Formula & Space group & Case & Method & Remark & net spin magnetization integrated over the cell [Bohr magnetons] & Largest atomic spin magnetic moment [Bohr magnetons] \\
\hline
RuGa2 & Fddd & Co substituting for Ru, 1 in 16 & DFT-PBEsol & doubtful: the moment doesn't fit the electron count, so bands are partly filled on this k-mesh & 0.819 & 0.389 \\
NaCrSe2 & P-3m1 & Co substituting for Cr, 1 in 9 & DFT-r2SCAN & - & 24 & 3.075 \\